Computed values

r2SCAN with HSE06 band edges run on HfZrO4 (Cmmm), Gd on Hf's site, in the growth that favours it most, with chemical potentials relative to the elements of -7.92 eV for Gd and -9.21 eV for Hf (remark: the host itself is unstable; the chemical potentials are unsure; the guest's 4f shell is frozen; not checked against measurements) finished: energy of formation for net charge +1 with the electron chemical potential at the VBM = 2.14 eV
r2SCAN with HSE06 band edges run on zinc-blende ZnS (F-43m), Pt_Zn, at the chemical-potential limit giving the lowest formation energy, Δμ(Pt) = -0.2 eV, Δμ(Zn) = -1.07 eV (elemental references) (remark: not checked against measurements) finished: energy of formation for net charge +1 with the electron chemical potential at the VBM = 1.40 eV, energy of formation for net charge 0 with the electron chemical potential at the VBM = 2.32 eV, energy of formation for net charge -1 with the electron chemical potential at the VBM = 4.31 eV, energy of formation for net charge -2 with the electron chemical potential at the VBM = 7.11 eV, ΔHf (EF = E_VBM + Eg/2) = 2.32 eV
r2SCAN+rVV10 with HSE06 band edges + a hydrogenic model with r2SCAN's band mass run on Al4Sb3As (P-43m), Ge_As, ordered alloy, at the chemical-potential limit that minimizes the defect formation energy, μ_Ge = 0 eV and μ_As = -1.22 eV referenced to the elements (remark: not checked against measurements) finished: energy of formation for net charge 0 with the electron chemical potential at the VBM = 0.78 eV
r2SCAN with HSE06 band edges run on rutile MgF2 (P42/mnm), P_Mg, at the chemical-potential limit giving the lowest formation energy, Δμ(P) = 0 eV, Δμ(Mg) = -4.81 eV (elemental references) (remark: an unsure finite-size correction; not checked against measurements) finished: energy of formation for net charge -4 with the electron chemical potential at the VBM = 37.69 eV, energy of formation for net charge -5 with the electron chemical potential at the VBM = 47.49 eV